formula, symmetry, case, functional, remark, result
PH3 on Si-terminated NiSi2(111), -, -, detailed balance with unit sticking on optB88-vdW//rev-vdW-DF2, the same calculation in rev-vdW-DF2 missed its lab check on binding energies, log10 of the desorption rate constant in s⁻¹ (200 °C) 12.1; log10 of the desorption rate constant in s⁻¹ (300 °C) 12.6; log10 of the desorption rate constant in s⁻¹ (400 °C) 12.9
the aqueous equilibrium [Ag(CN)(H2O)2] + CN⁻ ⇌ [Ag(CN)2]⁻ + 2 H2O, -, "ligand, in any protonation state: cyanide", LC-ωPBE-D3(BJ)/SMD//B3LYP-D4 with no outer waters, the same calculation in ωB97M-V/SMD missed its lab check; the method's mean absolute error on like measurements is 8.8 log units, log10 of the binding constant at 25 °C 18.1
oxygen migration along a Σ5 [001](210) symmetric tilt grain boundary of bcc-Mo, -, -, RPBE, the same calculation in r2SCAN missed its lab check, energy of the substitutional O above the most stable state of O there 0.42 eV; energy of the interstitial O above the most stable state of O there 0.00 eV
gas-phase ion-pair formation e⁻ + RuCp(CO)2 → Ru(CO)2⁺ + Cp⁻ + e⁻, -, -, r2SCAN-D4//ωB97X-D3(BJ), not checked against measurements, thermochemical threshold energy at 0 K 9.94 eV
Ga3Zr2, "Fdd2, no. 43", "r2SCAN-relaxed structure, c < a < b", r2SCAN + Boltzmann transport with a constant mean free path, not checked against measurements, "transverse orbital magnetoresistance Δρ/ρ (averaged over three axes, with field times mean free path at 100 T nm) 1.2 %; transverse orbital magnetoresistance Δρ/ρ (averaged over three axes, with field times mean free path at 1000 T nm) 36 %; longitudinal orbital magnetoresistance Δρ/ρ (averaged over three axes, with field times mean free path at 100 T nm) 0.46 %; longitudinal orbital magnetoresistance Δρ/ρ (averaged over three axes, with field times mean free path at 1000 T nm) 13 %"
gaseous TaCl2I, -, name: dichloroiodotantalum, ωB97M-V//ωB97X-D3(BJ), -, Ta 5d share of the extra electron's orbital in the relaxed anion 83 %; Cl 3p share of the extra electron's orbital in the relaxed anion 12 %; share of the extra electron's orbital in the relaxed anion that lies outside the free atoms' occupied shells 5 %; root-mean-square radius of the extra electron's orbital in the relaxed anion 1.5 Å
*Ru(CH2CHCH2)2 → *Ru(CH2CHCH2)(CH2CHCH) + *H over Ru(0001), -, -, harmonic transition-state theory on optB88-vdW//rev-vdW-DF2, "the same calculation in rev-vdW-DF2 missed its lab check on barriers; the barrier may be far too high, as the path may not begin at the reactant's lowest pose", "log10 of the forward rate constant in s⁻¹ (200 °C) 9.7; log10 of the forward rate constant in s⁻¹ (300 °C) 10.4; log10 of the forward rate constant in s⁻¹ (400 °C) 10.8; log10 of the backward rate constant in s⁻¹ (300 °C, per site at unit coverages) 4.8"
low-cristobalite SiO2 (101) facet terminated by single silanols at 4.9/nm², -, "C atom (in C8H23HfN4; bonded to 3 H and C; one of 2 alike) of the adsorbed product of the step O-Hf(NEtMe)3* + Me2NNH2 → O-Hf(NEtMe)2(NHNMe2)* + HNEtMe (earlier: Hf(NEtMe)4 binds at O-H and loses NEtMe as HNEtMe), 0.61 nm⁻² coverage", r2SCAN ΔSCF on r2SCAN+rVV10 geometries, "its lab check passed, but had no case like this; the product may have lower forms", "core-level C 1s binding energy (from the vacuum level of the adsorbate-free surface, calibrated to one measured line) 289.67 eV"
Ga dangling bond (backed by three As) with added H near the interface of HfO2 on GaAs(110), -, "0.9 Å into the GaAs from interface 2, lower (110) face of GaAs against HfO2", r2SCAN, one site in one model; shallow levels aren't counted; a lower structure may be missing, stable charge across the gap of GaAs 0.00 e
WN, Pm-3m, "H trapped at a vacancy of N, H next to 4 W", r2SCAN, -, Bader charge of H -0.51 e; Bader volume of H 6.3 Å³
aqueous [Zn(C5H7O2)(H2O)4]⁺, -, "octahedral, singlet, ligand bound by 2 carbonyl O; ligand, in any protonation state: acetylacetonate", ωB97M-V/SMD//B3LYP-D4 with no outer waters, -, intrinsic atomic orbital charge on Zn 1.56 e; intrinsic atomic orbital charge on the acetylacetonate ligand -0.81 e; mean intrinsic atomic orbital charge per water ligand 0.06 e; intrinsic atomic orbital charge on the most positive H 0.433 e
[Au(C2H8NO)(OH)(H2O)2]³⁺(aq), -, "square planar, singlet, ligand bound by 1 amine N, protonated at alcohol O ×2; ligand, in any protonation state: ethanolamine", ωB97M-V/SMD//B3LYP-D4 with no outer waters, a structure keeps a stray imaginary mode, HOMO energy -12.260 eV; LUMO energy (may be a diffuse state) -2.308 eV; continuum solvation energy -1903.7 kJ/mol; dipole moment (about the center of mass) 4.56 D